Simulation summary

AgAuIn<sub>2</sub>N<sub>2</sub>I<sub>2</sub> (C2, #5) by HSE06 (remark: doubtful: it includes the strain energy of another functional's geometry) => mixing enthalpy with respect to I212121 AgInNI and I212121 AuInNI -7.756 meV/atom